{"formula": "cubic Ir7Sn", "sg": "Fm-3m, #225", "case": "uniaxial strain ε = +0.8% along [110]", "xc": "r²SCAN", "volume per atom [A^3/atom]": 14.9}
{"formula": "tetragonal Tl2NaLaF6", "sg": "I4/m, #87", "xc": "PET-MAD-S 1.6 (machine-learned potential)", "ΔH_f [eV per atom]": -3.07}
{"formula": "As2Sb2STe5", "case": "2D sheet", "xc": "LDA", "remark": "doubtful: it includes the strain energy of another functional's geometry", "ΔH_f [eV per atom]": -0.04}
{"formula": "Cu3Ni", "sg": "P4/mmm", "xc": "MS-B86bl", "volume per atom [A^3/atom]": 11.2}
{"formula": "rhombohedral KTiTe2", "sg": "R3m, #160", "xc": "r²SCAN", "compression modulus [GPa]": 33}
{"formula": "trigonal InAl5SbAs5", "sg": "P3m1, #156", "case": "at p = 4 GPa", "xc": "r²SCAN", "onset energy of strong light absorption (abs. coeff. 10/μm) [eV]": 3.026, "reflectance at 589 nm [%]": 29.73, "index of refraction n for 589 nm light": 3.397, "absorption index k at 589 nm": 0.044, "index of refraction n for 193 nm light": 1.409, "absorption index k at 193 nm": 2.752}
{"formula": "CClF3", "sg": "Cmc21", "xc": "RS-DDH", "calculated electronic band gap [eV]": 11.91}
{"formula": "cubic ScPtAuAl", "sg": "F-43m, #216", "xc": "PBEsol", "calculated electronic band gap [eV]": 0.00}
{"formula": "cubic AgBC4As4", "sg": "P-43m, #215", "xc": "HSE03", "effective mass of electrons [m_0]": 1.75}
{"formula": "orthorhombic ordered Sn0.1Ge0.1Si0.8", "sg": "Imm2, #44", "xc": "PBEsol", "volume per atom [A^3/atom]": 21.5}
{"formula": "TiCo5", "sg": "F-43m", "xc": "r²SCAN", "remark": "doubtful", "unit cell dimension a [Å]": 6.568, "density ρ [g cm⁻³]": 8.031, "average distance from each atom to its closest neighbor [Å]": 2.452}
{"formula": "trigonal AlSe2", "sg": "P-3m1, #164", "xc": "LDA", "remark": "doubtful: it includes the strain energy of another functional's geometry", "relative energy vs. the P1 polymorph [meV atom⁻¹]": 24.00}
{"formula": "monoclinic ordered Hg0.6Zn0.4Te", "sg": "Cm, #8", "xc": "AM05", "remark": "doubtful: the gap is so narrow that the bands may be inverted", "directional harmonic mean hole mass ⟨1/m_h*⟩⁻¹ [m_0]": 0.067}
{"formula": "hexagonal YRu3Si2", "sg": "P6/mmm, #191", "case": "-2% isotropic strain within the (10-10) plane", "xc": "optB88-vdW", "remark": "doubtful", "electronic DOS in a window of about ±0.2 eV centered on the Fermi energy [states/eV per atom]": 0.854}
{"formula": "orthorhombic NaRuFeP2", "sg": "F222, #22", "case": "F222 ordering", "xc": "LAK", "electronic DOS in a window of about ±0.4 eV centered on the Fermi energy [states/eV per atom]": 0.486}
{"formula": "Fe3CoPt4", "sg": "P4/mmm", "xc": "SevenNet-l3i5 (machine-learned potential)", "c44 [GPa]": 90.45, "polycrystalline Poisson's ratio ν (Hill average)": 0.355, "longitudinal wave velocity of the polycrystalline aggregate [km/s]": 4.716, "shear sound speed (polycrystalline) [km/s]": 2.237, "elastic Debye temperature θ_D [K]": 312.6}